1. tetragonal TiAu₄ (I4/m, tetragonal), +2% biaxial strain parallel to (001): HSE06 (remark: doubtful: the average over energy may be far from the value at the Fermi level itself, and can even change the other way) density of states within about 0.2 eV of the Fermi energy 0.254 states/eV per atom
2. La2CoPtC (P4/mmm): HSE06 density of states within about 0.2 eV of the Fermi energy 0.396 states/eV per atom, G_Hill 37.62 GPa, Hill-averaged Young's modulus 101.3 GPa, elastic stiffness coefficient c11 189.8 GPa, elastic stiffness coefficient c12 71.36 GPa, elastic stiffness coefficient c13 40.78 GPa
3. cubic Fe₇Co (Fm3̄m, cubic): r2SCAN (remark: doubtful: the average over energy may be far from the value at the Fermi level itself, and can even change the other way) density of states within about 0.2 eV of the Fermi energy 0.863 states/eV per atom
4. Ca4CdSn2 (R-3m), at 8 GPa: PBEsol density of states within about 0.2 eV of the Fermi energy 0.304 states/eV per atom
5. tetragonal LaAgAuGa₂ (P4/nmm, tetragonal): HSE06 density of states within about 0.2 eV of the Fermi energy 0.470 states/eV per atom
6. monoclinic NbWMoSe₆ (Cm, monoclinic), P = 1 GPa: rev-vdW-DF2 density of states within about 0.2 eV of the Fermi energy 0.414 states/eV per atom
7. HfZr3Mo2Si4 (Amm2): HSE06 density of states within about 0.2 eV of the Fermi energy 0.264 states/eV per atom
8. monoclinic Ti₂Se₃ (P2₁/m, monoclinic): LDA density of states within about 0.2 eV of the Fermi energy 0.579 states/eV per atom
9. tetragonal BaAu₄Bi₄ (I4/m, tetragonal), in the CaAu₄Bi₄ lattice: HSEsol density of states within about 0.2 eV of the Fermi energy 0.269 states/eV per atom
10. orthorhombic VS (Pnma, orthorhombic), -2.4% biaxial strain parallel to (010): PBEsol density of states within about 0.2 eV of the Fermi energy 0.853 states/eV per atom, total energy per atom referenced to zero strain 16.56 meV atom⁻¹, average of the two in-plane principal stresses (tension taken as positive) -8.488 GPa
11. orthorhombic NbMo₆Cr (Cmmm, orthorhombic): PBEsol density of states within about 0.2 eV of the Fermi energy 0.636 states/eV per atom, G_Hill 117.9 GPa, Hill-averaged Young's modulus 307.8 GPa, Hill-averaged Poisson ratio 0.306, longitudinal wave speed c_L in a polycrystal 6.522 km/s, transverse sound velocity v_t of the polycrystalline aggregate 3.451 km/s
12. monoclinic Pt₃Si (C2/m, monoclinic), -2% biaxial strain parallel to (100): r2SCAN density of states within about 0.2 eV of the Fermi energy 0.213 states/eV per atom, total energy per atom referenced to zero strain 11.40 meV atom⁻¹, average of the two in-plane principal stresses (tension taken as positive) -6.017 GPa
13. tetragonal Hf₄NbC₄ (I4/m, tetragonal), -2% biaxial strain parallel to (001): TPSS density of states within about 0.2 eV of the Fermi energy 0.457 states/eV per atom
14. Zr2Zn3Al3 (Pmmm): revTPSS density of states within about 0.2 eV of the Fermi energy 0.299 states/eV per atom
15. Ge3Sn4C3 (R3m): TASK density of states within about 0.2 eV of the Fermi energy 0.274 states/eV per atom
16. Ni4Pt4Cu (I4/mmm): PBEsol density of states within about 0.2 eV of the Fermi energy 1.635 states/eV per atom, DOS spin polarization near E_F -52.36 %, maximum atom-resolved spin moment 0.632 μ_B
17. tetragonal Ba₂Mg₄PbSn₃ (P4̄m2, tetragonal): MS2 density of states within about 0.2 eV of the Fermi energy 0.198 states/eV per atom
18. cubic Cs₂KVBr₆ (Fm3̄m, cubic): r2SCAN (remark: doubtful: the average over energy may be far from the value at the Fermi level itself, and can even change the other way) density of states within about 0.2 eV of the Fermi energy 0.782 states/eV per atom
19. trigonal Rh₄NiCu₅ (P3m1, trigonal), +0.5% biaxial strain parallel to (0001): HISS density of states within about 0.2 eV of the Fermi energy 0.286 states/eV per atom, DOS spin polarization near E_F -13.31 %, maximum atom-resolved spin moment 1.431 μ_B
20. hexagonal La₆InPb₂ (P6̄2m, hexagonal): PBEsol density of states within about 0.2 eV of the Fermi energy 1.353 states/eV per atom, G_Hill 13.26 GPa, Hill-averaged Young's modulus 36.30 GPa, elastic stiffness coefficient c11 71.08 GPa, elastic stiffness coefficient c12 41.72 GPa, elastic stiffness coefficient c13 38.79 GPa
21. tetragonal V₇Cu (I4/mmm, tetragonal): r2SCAN density of states within about 0.2 eV of the Fermi energy 1.150 states/eV per atom
22. TaMo4 (C2/m): TM density of states within about 0.2 eV of the Fermi energy 0.512 states/eV per atom
23. monoclinic YMnIn (C2/m, monoclinic): r2SCAN density of states within about 0.2 eV of the Fermi energy 0.601 states/eV per atom, G_Hill 36.04 GPa, Hill-averaged Young's modulus 94.32 GPa, Hill-averaged Poisson ratio 0.309, longitudinal wave speed c_L in a polycrystal 4.392 km/s, transverse sound velocity v_t of the polycrystalline aggregate 2.311 km/s
24. tetragonal Zr₂Cu₂GeSiSb₂ (P4̄m2, tetragonal): LDA density of states within about 0.2 eV of the Fermi energy 0.224 states/eV per atom
25. cubic AgSn (Pm3̄m, cubic): LDA density of states within about 0.2 eV of the Fermi energy 0.350 states/eV per atom, mean Fermi velocity ⟨v_F⟩ 12.47 10⁵ m/s
26. tetragonal Sc₂Ti₂BiSb (I4mm, tetragonal): vdW-DF3-opt2 density of states within about 0.2 eV of the Fermi energy 1.196 states/eV per atom
27. 1T-TiS₂ (P3̄m1, trigonal), under uniaxial strain of -1% in the [0001] direction: LDA density of states within about 0.2 eV of the Fermi energy 0.224 states/eV per atom, mean Fermi velocity ⟨v_F⟩ 3.811 10⁵ m/s, total energy per atom referenced to zero strain 0.405 meV atom⁻¹, stress along the uniaxial loading direction (positive for tension) -0.743 GPa
28. 1T-NbSe₂: GFN1-xTB (tight binding) density of states within about 0.2 eV of the Fermi energy 1.208 states/eV per atom, mean Fermi velocity ⟨v_F⟩ 2.063 10⁵ m/s
29. Nb₂S₃Te, two-dimensional crystal, uniaxially strained by -1.6% along a shortest lattice vector: HSE06 density of states within about 0.2 eV of the Fermi energy 0.425 states/eV per atom, total energy per atom referenced to zero strain 2.300 meV atom⁻¹, uniaxial membrane stress (negative in compression) -0.041 N/m
30. Ca3Mg (Cmcm), +1.5% uniaxial strain along [001], other dimensions held: MS-B86bl density of states within about 0.2 eV of the Fermi energy 1.119 states/eV per atom
31. tetragonal BaMg₂LaFe (P4/mmm, tetragonal), +2% biaxial strain parallel to (001): TM density of states within about 0.2 eV of the Fermi energy 0.917 states/eV per atom, total energy per atom referenced to zero strain 4.746 meV atom⁻¹, average of the two in-plane principal stresses (tension taken as positive) 1.321 GPa
32. tetragonal U₂Ir₂In (P4/mbm, tetragonal): PBEsol density of states within about 0.2 eV of the Fermi energy 1.929 states/eV per atom, DOS spin polarization near E_F 41.24 %, maximum atom-resolved spin moment 0.447 μ_B